Calculated properties

the polar Pca2₁ phase of ZrO$_2$ with 6.25 cat.% Lu and compensating vacancies on 1.56% of O sites ((001) film, 0% biaxial strain, Zr$_{30}$Lu$_2$O$_{63}$ SQS cell, homogeneous polarization switching via Pbcm with O crossing the cation planes) was studied in r2SCAN (remark: the same calculation in r2SCAN+rVV10 missed its lab check; real films switch at far lower fields), where its intrinsic coercive field from the path's steepest slope (forward) equals 16.3 MV/cm and its intrinsic coercive field from the path's steepest slope (backward) equals 15.6 MV/cm.

Within r²SCAN ΔSCF, the P-Sc pair (PC–ScSi) in 4H-carborundum (4H polytype, charge 0, on the C site with 4 Si at 1.89 Å and the Si site with 4 C at 1.88 to 1.89 Å, atom: P with 3 Si at 2.14 Å and 1 Sc at 2.43 Å, part of the defect) (remark: such values missed their lab check, which had only other elements) is found to have a core-level P 2p binding-energy shift (relative to P on Si's site at charge +1) of -4.03 eV, an initial-state part of the P 2p shift (relative to P on Si's site at charge +1) of -3.91 eV and a final-state (screening) part of the P 2p shift (relative to P on Si's site at charge +1) of -0.12 eV.

Within optB88-vdW//rev-vdW-DF2, SiH$_3$ on Co/Si-terminated CoSi(100) with 3.4 preadsorbed CO per nm² (cell cross-section 1.17 nm^2) (remark: the same calculation in rev-vdW-DF2 missed its lab check on clean surfaces) is found to have a formation energy (against SiH4(g) and H2(g)) of -1.15 eV and a change in adsorption energy from the clean surface (positive if weaker) of -0.12 eV.

gas-phase HI activation by RhH(PF$_3$)$_3$ through oxidative addition to yield RhH$_2$I(PF$_3$)$_3$ was studied in r²SCAN-D4//ωB97X-D3(BJ) (remark: the same calculation in ωB97M-V missed its lab check on transition metals' reaction enthalpies), where its reaction enthalpy at 298 K equals -121.8 kJ/mol.